DFT results

Q: What does GGA-PBEsol give for a (0 1 0)-oriented ordered Mg$_{0.25}$Cd$_{0.25}$Zn$_{0.5}$O surface in No. 8 (5.0 Å film)?
A: The surface energy σ is 1.04 J m-2.